First-principles data

crystal	space group	case	theory	remark	calculated Eg (direct) [eV]
Ba2ZrTiS6 (barium zirconium titanium sulfide)	Fm-3m	-	BLYP	doubtful: the gap is so narrow that the bands may be crossed or inverted	0.138
Cu4TiTe4 (copper titanium telluride)	I-42m	at a pressure of 4 GPa	HSE06	-	1.841
Br1 Cl1 H1 Na1	Cm	under biaxial strain of +1.5% in the (100) plane, other dimensions fixed	r2SCAN+D3(BJ)	-	5.239
InSbF6	C2/m	+2.25% shear strain between [100] and [010]	r2SCAN	doubtful: the cells may differ in a second way, such as a distortion that only some of them made, so their differences needn't come from the stated change	3.961